DFT results

strontium tin sulfide SrSnS3 (space group Pnma, #62), S-on-Sn antisite by HSE06 (remark: further charges may be stable) → transition level above valence band (+2/0) 1.15 eV, transition level below conduction band (+2/0) 0.45 eV
platinum nitride PtN2 (space group Pa-3, #205), Pt monovacancy by r²SCAN with HSE06 band edges (remark: further charges may be stable) → transition level above valence band (-1/-2) 1.43 eV, transition level below conduction band (-1/-2) 1.01 eV, transition level above valence band (-2/-3) 1.72 eV, transition level below conduction band (-2/-3) 0.73 eV, transition level above valence band (-3/-4) 1.97 eV, transition level below conduction band (-3/-4) 0.48 eV